Calculated properties

compound  method  remark  result
junction between Ga0.4375Al0.5625As and Ga0.375In0.625P (substrate: GaAs(001))  HSE06+SOC  -  conduction band step from Ga0.4375Al0.5625As to Ga0.375In0.625P -0.333 eV; valence band step from Ga0.375In0.625P to Ga0.4375Al0.5625As 0.122 eV; theoretical band gap of Ga0.4375Al0.5625As 1.956 eV; theoretical band gap of Ga0.375In0.625P 1.745 eV
Ge (111) with an YC2 overlayer  r²SCAN with HSE06 band edges  this method failed its lab check  barrier height ΦBn 0.43 eV; barrier height ΦBp 0.22 eV
P3121 Se(10-10) on R3m BaTiO3(11-20)  r²SCAN+rVV10 with HSE06 band edges  -  valence band step from BaTiO3 to Se 1.50 eV; conduction band step from BaTiO3 to Se -0.59 eV
orthorhombic TiGe2 (111) on top of tetragonal PrOI (001)  r²SCAN+rVV10  -  shortest nearest-neighbor distance across the interface 3.63 Å; interfacial dipole 0.22 eV
I41/amd Zr9S2(001) on I41/amd YSi2(103)  r²SCAN+rVV10  -  ideal work of separation (W_sep) 3.33 J/m2; shortest nearest-neighbor distance across the interface 2.60 Å; ΔΦ (Zr9S2 relative to YSi2) -0.64 eV
junction between InP and Al0.5In0.5As (substrate: InP(001))  HSE06+SOC  -  conduction band step from InP to Al0.5In0.5As 0.221 eV; valence band step from Al0.5In0.5As to InP -0.176 eV; theoretical band gap of InP 1.384 eV; theoretical band gap of Al0.5In0.5As 1.429 eV
tetragonal InGaAs2 (100) [zincblende (110)] on top of tetragonal AgGaSe2 (101)  r²SCAN+rVV10  -  ideal work of separation (W_sep) 0.59 J/m2; shortest nearest-neighbor distance across the interface 2.43 Å; interfacial dipole -0.47 eV
P63mc MoN(10-10) on F-43m SiGe(110)  r²SCAN+rVV10  this method failed a lab check: work of separation  ideal work of separation (W_sep) 2.85 J/m2